DFT results

crystal	case	theory	remark	defect-induced initial-state Al 2p CLS of a single atom at 1.8 Å from the centre of the defect [eV]	defect-induced initial-state O 1s CLS of a single atom at 2.1 Å from the centre of the defect [eV]	defect-induced initial-state Ga 2p CLS of a single atom at 2.2 Å from the centre of the defect [eV]	defect-induced initial-state O 1s CLS of a single atom at 2.3 Å from the centre of the defect [eV]	defect-induced initial-state O 1s CLS of a single atom at 2.4 Å from the centre of the defect [eV]	defect-induced initial-state In 3d CLS of a single atom at 2.5 Å from the centre of the defect [eV]
amorphous InGa₃Zn₂O₈ with an amorphous Al₂O₃ overlayer	O vacancy with added 2 H (charge +2; 0.1 Å into the amorphous Al2O3 from the interface; nearest its centre are H at 0.6 Å, H at 1.4 Å and Al at 1.8 Å) in a stack	PBEsol on HSE06 geometries	atoms' shifts narrowly missed their lab check; one small model of the interface; includes a wider rearrangement of the stack	0.92	1.74	0.27	1.04	0.75	0.77